Computed values

We ran DFT-PBE on rock-salt CsF (at 1 GPa) and found that its conduction-band effective mass is 0.42 m_0.
We ran GLLB-SC on fluorite CdF2 (Fm-3m) (at 5 GPa) and found that its conduction-band effective mass is 0.47 m_0. When CdF2 (Fm-3m) at ambient pressure is measured, the electron mass is 0.4 m_e.
When ScCuS2 (P3m1) (+1.6% uniaxial strain along [0001]) is calculated with GLLB-SC, the conduction-band effective mass is 0.78 m_0.
We ran DFT (LDA) on Ca4S3O (Pm-3m) and found that its conduction-band effective mass is 0.39 m_0.
We ran DFT (LDA) on ordered Ga0.5Al0.5Sb (P-4m2) (-1.2% biaxial strain in the (001) plane) and found that its conduction-band effective mass is 0.11 m_0.
We ran PBE+D3 on β-cristobalite SiO2 (I-42d) (at 2 GPa) and found that its conduction-band effective mass is 0.53 m_0. In experiments on SiO2 (amorphous), the electron mass is 0.5 m_e (film, tunnelling effective mass, thermally grown thin oxide, Fowler-Nordheim tunnelling).
We ran PBEsol+D3(BJ) on B4Sb3P (P-43m) and found that its conduction-band effective mass is 0.32 m_0.
We ran r2SCAN+D3(BJ) on tetragonal GeO2 and found that its conduction-band effective mass is 0.26 m_0.